| formula | symmetry | system | method | result |
|---|---|---|---|---|
| TlCdPuBr6 | P-31c | - | r2SCAN+U | Pu spin moment magnitude (with SOC) 4.65 μ_B; total spin moment (SOC included) 4.86 μB per formula unit |
| MoNi12Cu3 | P4/mmm | - | r²SCAN | net magnetization 0.0 μ_B/atom |
| C18H10Cd2N4O12 | C2/m | - | HSE06 | calculated energy gap 2.6 eV |
| Pt5Zn | Cmmm | - | r²SCAN | resistivity–mean free path product along the worst axis 14.6 ×10⁻¹⁶ Ω m² |
| Ba2Pd4AgSb3 | P-4m2 | - | r²SCAN | resistivity–mean free path product along the worst axis 34.4 ×10⁻¹⁶ Ω m² |
| PaInGe2 | P4/mmm | - | r²SCAN | ΔE_f -0.4 eV per atom |
| Sr2CuAgSb2 | P-6m2 | Sb-121 Mossbauer data | r2SCAN+rVV10 | average isomer shift relative to InSb 1.83 mm/s |
| ZrAsSe | Immm | - | r²SCAN | DOS at the Fermi level 0.13 per eV per atom |
| (NH4)2NaAlF6 | Fm-3m | - | HSE06 | calculated energy gap 9.1 eV |
| La3Zr7Ir4 | C2/m | - | r²SCAN | DOS at the Fermi level 0.90 per eV per atom |
| Bi2NiGaO6 | R3 | - | HSE06 | calculated energy gap 1.0 eV |
| TiMn4Al3 | P4/mmm | - | r²SCAN | minimum Mn–Al interatomic distance 2.63 Å; minimum Ti–Mn interatomic distance 2.65 Å |
| AgScSe2 | R3m | - | r²SCAN | elastic constant C11 92.7 GPa; elastic constant C12 37.1 GPa; elastic constant C13 46.9 GPa; elastic constant C33 129 GPa; elastic constant C44 9.6 GPa; elastic constant C14 -4.3 GPa |
| ScCuIn5 | P4/mmm | - | r²SCAN | CIELAB lightness L* 86; CIE a* 1; CIE 1976 b* coordinate 1; chroma (C*_ab) 1 |
| La2RuRh3Ge4 | P-4m2 | - | r²SCAN | average interband contribution to Im(ε) in the 800–2500 nm range 22 |
| Rb2CdZn2O4 | C2/m | - | r2SCAN with spin–orbit coupling | spin-orbit-induced spin splitting in the valence band 0.00 meV; linear-in-k valence-band spin-splitting parameter 0.00 eV Å; magnitude of the conduction-band spin splitting 0.00 meV; SOC-induced spin-splitting parameter α (conduction band) 0.00 eV Å |
| ordered Ba1.5Ca0.5Pd | C2/m | - | r2SCAN+rVV10 | resistivity–mean free path product along the worst axis 64.2 ×10⁻¹⁶ Ω m² |
| Ti2AgC | R-3m | - | r²SCAN | Drude plasma energy ħΩ_p 3.11 eV; √⟨v_F²⟩ 2.82 ×10⁵ m/s; ρ_0 × λ 15.8 ×10⁻¹⁶ Ω m²; minimum plasma frequency 2.19 eV; largest principal plasma frequency 3.49 eV; product of bulk resistivity and mean free path (ρ_0λ) along the optimal axis 12.6 ×10⁻¹⁶ Ω m² |
| Sr2NiAuIn4 | Amm2 | - | r²SCAN | wavelength at the reflectance minimum 670 nm; minimum reflectance of the dip 52 % |
| Sc5Ti3N8 | R-3m | - | r²SCAN | reflectivity (450 nm) 23 %; reflectivity (550 nm) 20 %; reflectivity (633 nm) 8 %; reflectivity (650 nm) 8 % |
| SbOF3 | P2_12_12_1 | - | r²SCAN | mean Sb Bader volume 8.8 Å3; mean O Bader volume 14.9 Å3; mean F Bader volume 14.1 Å3 |
| SrHg(SeO3)2 | R-3 | - | r²SCAN | calculated energy gap 2.6 eV |
| YMgIn2 | P4/mmm | - | r²SCAN | mean Y Bader volume 17.9 Å3; mean Mg Bader volume 9.0 Å3; mean In Bader volume 34.5 Å3 |
| Pb2FePuO8 | Cmmm | - | r²SCAN | cell volume per atom 13 Å3/atom |